Computed values

Si: silicon with 3 O and 1 Si added, structure 60aca4 | PBEsol | energy relative to the starting structure 0.01 eV